DFT results

The point defect Si_{In} in Mg₂Ni₃In₃ (P6₃/mcm, #193) (on 1 of 12 sublattice sites) was studied in DFT (LDA) (remark: doubtful: it includes the strain energy of another functional's geometry), where its substitution energy equals -0.6 eV.
Within rev-vdW-DF2, the point defect Al_{Zn} in ScHf₂Rh₄Zn (R-3m, #166) (on 1 of 4 sublattice sites) (remark: doubtful: it includes the strain energy of another functional's geometry) is found to have a substitution energy of -0.5 eV.
Within SCAN+rVV10, the point defect W_{Si} (site 1 of 5) in SiC (P3m1, #156) (on 1 of 20 sublattice sites) (remark: doubtful: it includes the strain energy of another functional's geometry) is found to have a substitution energy of 4.9 eV.
Pb substituting for Ge in HfTaGe (I4/mmm) (1 in 10) was studied in MACE-MPA-0 (machine-learned potential), where its substitution energy equals 2.2 eV.
The point defect Sn_{As} (next to 3 Al and 1 In) in In₂Al₄As₃Sb₃ (P1, #1) (on 1 of 6 sublattice sites) was studied in DFT (LDA) (remark: doubtful: it includes the strain energy of another functional's geometry), where its substitution energy equals 1.3 eV.
Mg substituting for In (13-fold site) in In8GaSn6 (R-3) (1 in 16) was studied in DFT (r2SCAN) (remark: doubtful: it includes the strain energy of another functional's geometry), where its substitution energy equals -0.2 eV.
The point defect P_{Ag} in tetragonal AgGaS₂ (on 1 of 10 sublattice sites) was studied in SevenNet-l3i5 (machine-learned potential), where its substitution energy equals 2.1 eV.
The point defect Zn_{Au} in Sr₂AuGe₃ (Fmmm, #69) (on 1 of 4 sublattice sites) was studied in hybrid DFT (HSE06), where its substitution energy equals 0.9 eV.
Within DFT-PBEsol, the point defect La_{Y} in YHfCo₄ (F-43m, #216) (on 1 of 4 sublattice sites) (remark: doubtful: two programs disagree under PBEsol) is found to have a substitution energy of 1.0 eV.
The point defect Bi_{Si} in BC8 Si (on 1 of 64 sublattice sites) was studied in DFT-PBEsol, where its substitution energy equals 1.3 eV.
Within DFT-PBEsol, Zn substituting for Al in delafossite CuAlO2 (R-3m) (1 in 7) is found to have a substitution energy of 4.7 eV.
Within DFT-PBEsol, the point defect Pd_{As} in famatinite-type Cu₃AsSe₄ (on 1 of 4 sublattice sites) is found to have a substitution energy of 0.1 eV.
Within PET-OMat-S (machine-learned potential), I substituting for S in KCuS (Pnma) (1 in 8) is found to have a substitution energy of 1.3 eV.
Within DFT-PBEsol, the point defect Se_{Ta} in B-Ta₂O₅ (on 1 of 12 sublattice sites) is found to have a substitution energy of 9.1 eV.
Within SevenNet-0+D3(BJ) (machine-learned potential), the point defect Bi_{Sn} (site 2 of 2) in K₃AuSn₄ (Pmmn, #59) (on 1 of 16 sublattice sites) is found to have a substitution energy of 0.1 eV.
Pb substituting for Ti (14-fold site) in Ti4GeN2 (Cmcm) (1 in 24) was studied in DFT-PBEsol, where its substitution energy equals 4.9 eV.